Calculated properties

Within HSE06 hybrid DFT, selenium adatom on free-standing single-layer 1T-ZrSe2 is found to have a most stable charge state for EF at midgap of 0.00 e and a one and only stable charge state of 0.00 e.

Within r2SCAN meta-GGA, one F atom replacing one O atom in amorphous In-Ga-Zn oxide (In:Ga:Zn atomic ratio 3:2:1) (at an O site with original In–O bond lengths of 2.08, 2.13 and 2.27 Å) (remark: a learned potential made the glass; not checked against measurements; one site in one model) is found to have an incorporation energy of ½F2 into the O vacancy (initial charge 0, final charge +1, Fermi energy at the CBM, negative if exothermic) of -4.62 eV and an incorporation energy of ½F2 into the O vacancy (initial charge +2, final charge +1, Fermi energy at the CBM, negative if exothermic) of -4.85 eV.

the nonpolar orthorhombic Pbcn polymorph of HfO2 at an Ti cation fraction of 6.25% (polar-phase (001) in-plane lattice, ε∥ = -2%, this phase in its lowest-energy epitaxial orientation, single quasirandom Hf30Ti2O64 supercell) was studied in r2SCAN meta-GGA (remark: not checked against measurements), where its ΔE relative to the polar Pca2_1 film equals -34.2 meV per formula unit.

a bilayer of α-In2Se3 (fourfold side down) on α-In2Se3 (fourfold side up) midway between AcBbA BcCaB and AcBbA CaAbC stacking (stacking read from the bottom up, capitals denote anions, perpendicular displacement field D/ε0, positive from bottom to top, ions clamped) was studied in r²SCAN+rVV10 (remark: not checked against measurements), where its energy relative to AcBbA BcCaB stacking at 2 V/nm equals 19.86 meV per unit cell.

(dimethylamino)trimethylsilane adsorbed on H/O/TiN(111) with a full O layer on the next-layer N sites and an H:O ratio of 1:3, H sitting on O (in-plane cell area 0.93 nm²) was studied in r²SCAN+rVV10 (remark: not checked against measurements), where its molecular E_ads, negative for exothermic adsorption equals -1.21 eV.

Within HSE06 on r²SCAN+rVV10 geometries, wurtzite-type AlN with scandium on 50% of the cation sites, segregated to every second (0001) plane (σ = 0, Al24Sc24N48 cell, uniform +P → layered hexagonal → −P switching) (remark: not checked against measurements) is found to have a ferroelectric switching barrier of 66.5 meV per formula unit.

the electron-attachment-induced fragmentation of vapor-phase ZrH2 into ZrH⁻ and neutral H was studied in CCSD(T)//ωB97X-D3(BJ) (remark: not checked against measurements), where its thermodynamic threshold (T = 0 K) equals 2.13 eV.

one helium atom on suspended defect-free monolayer 1H-WSe2 (at the transition state for permeation) was studied in r²SCAN+rVV10 (remark: the top may be in a higher spin state), where its maximum guest harmonic frequency in the rigid-sheet approximation equals 890 cm-1, its 2nd highest harmonic normal-mode frequency of the guest with all host atoms fixed equals 667 cm-1 and its imaginary frequency along the path in the rigid-sheet approximation equals 309 cm-1.

The reaction Al(acac)3* → Al vacancy + Al(acac)3(g) at a top Al atom (originally bonded to 3 O and 3 F) on α-Al2O3(0001) slab with a fluorinated surface holding 15.3 F per nm² (1.37 nm² slab cell) was studied in rev-vdW-DF2//r²SCAN+rVV10 (remark: not checked against measurements; a state may be metastable), where its etch product desorption energy equals 1.01 eV.

the intermediate in the aqueous cleavage of the Ge-Ge bond of GeH(GeH3)(SiH3)-GeH3 (a cluster model of SiGe) by F⁻ (3 further explicit waters, etchant at 1 mol/L, direct path with no adduct; at this point: with the bond broken and a new group on the center) was studied in B3LYP-D4/C-PCM, where its r(Ge–Ge_leaving) equals 3.637 Å, its new Ge–F bond length equals 1.895 Å and its angle θ between the newly formed bond and the bond to the leaving group (LG) equals 167 deg.

One H2 molecule in BSG oxide with a 4:15 B-to-Si atomic ratio (simulation cell Si30B8O72) was studied in r²SCAN+rVV10 (remark: not checked against measurements; the glass is a bond-switching model), where its dissolution energy at the most favourable site (referenced to the free gas, negative for binding, 5-cell median) equals -0.13 eV and its dissolution energy at the most favorable site including zero-point energy (referenced to the free gas, negative for binding, median across 5 cells) equals -0.07 eV.

the gas-phase reaction HCl + cyclo[OSiH2OSiH2] → HOSiH2OSiH2Cl (second reactant: a molecular model of a siloxane ring of two Si; surface modeled: silica) was studied in transition-state theory with Eckart tunneling on ωB97M-V//ωB97X-D3(BJ) (remark: not checked against measurements; part of the path wasn't followed, so the barrier may be higher), where its log10(k∞/k_coll) at 100 °C equals -8.8, its log10(k∞/k_coll) at 200 °C equals -7.7, its log10(k∞/k_coll) at 300 °C equals -6.9 and its log10(k∞/k_coll) at 400 °C equals -6.4.